When AgAuInBSe₄ [I4̄] is calculated with r²SCAN (remark: doubtful: the cell and its end members may not have kept one structure), the energy of mixing from Ag2InBSe4 and Au2InBSe4 in the I-4 structure is -1.802 meV/atom.

We ran r²SCAN+rVV10 on aluminum replacing tin (AlSn) (site 1 of 3) in Sn₃PtS₄Se₄ [P3m1] (site fraction 1/9) and found that its lattice constant a is 3.696 Å, its lattice constant c is 23.07 Å, its mean distance from the doped site to its 6 nearest neighbours is 2.565 Å and its change in volume per atom is -2.513 %.

When Fr₂ScAgCl₆ [Fm3̄m] is calculated with r²SCAN (remark: doubtful), the mean electron effective mass is 6.27 electron masses.

When a nanosheet of Hf₄SnS₁₀ [C2/m] (1L nanosheet) is calculated with PET-OMAD-S+D3(BJ) (machine-learned potential), the formation energy is -1.33 eV per atom.